First-principles data

| formula | space group | case | method | remark | result |
|---|---|---|---|---|---|
| GaSb | F-43m, cubic | boron on the gallium sublattice at the Sb-core 30° Shockley partial dislocation, Burgers vector 1/6⟨112⟩, line along ⟨110⟩, glide plane (111), core structure: glide set, with its core atoms paired along the line, one defect per 17.3 Å of line | HSE06 on r²SCAN geometries | the same calculation in r2SCAN missed its lab check in Si; an electronic state is unsure | dislocation binding energy for a Fermi level 0.1 eV above the valence band maximum, positive if attractive 0.27 eV; dislocation binding energy for a Fermi level 0.65 eV above the valence band maximum, positive if attractive 0.27 eV |
| GaN | P63mc | interstitial Be at the perfect basal screw dislocation, Burgers vector 1/3⟨11-20⟩, line along ⟨11-20⟩, core structure: shuffle set, in the middle of a six-membered ring, one defect per 12.7 Å of line | HSE06 on r²SCAN geometries | the same calculation in r2SCAN missed its lab check in Si; the core shifts or is rebuilt, so it depends on the defects' spacing | dislocation binding energy of the defect with charge +2, positive if attractive 2.31 eV |
| GaAs | F-43m | Sn on Ga's site at the As core of the Frank partial of vacancy type, Burgers vector 1/3⟨111⟩, line along ⟨110⟩, fault plane (111), lowest core structure found, one defect per 16.0 Å of line | DFT (r2SCAN) | this method missed its lab check in Si; includes the potential of a charged line, which depends on the cell | dislocation binding energy of the defect with charge +1, positive if attractive 0.42 eV |
| Si | Fd-3m | interstitial Mn at the perfect screw dislocation, Burgers vector 1/2⟨110⟩, line along ⟨110⟩, core structure: glide set, reconstructed with a double period, one defect per 15.4 Å of line | HSE06 on r²SCAN geometries | the same calculation in r2SCAN missed its lab check; the clean core has a lower form, which was corrected for | dislocation binding energy for a Fermi level 0.22 eV above the valence band maximum, positive if attractive 0.84 eV; dislocation binding energy for a Fermi level 0.95 eV above the valence band maximum, positive if attractive 1.10 eV |